DFT results

## monoclinic Zr2Hf2MgN5 (Cm)
r2SCAN results
average bond length from Hf to its 6 closest atoms: 2.248 Å
average bond length from Zr to its 6 closest atoms: 2.276 Å

## LaRhSb2, (100) film, about 13 Å thick (on the ordered crystal's own axes), with Lu for the outermost La
rev-vdW-DF2 results
N(E) within ~0.2 eV of EF: 0.662 states/eV per atom

## Ca2YZn3, (110) film, about 8 Å thick, with Sr for the outermost Ca
r2SCAN results
N(E) within ~0.2 eV of EF: 0.847 states/eV per atom

## hexagonal MnBa3N3 (P6_3/m)
optPBE-vdW results
remark: doubtful: it includes the strain energy of another functional's geometry
E_f: -0.9 eV per atom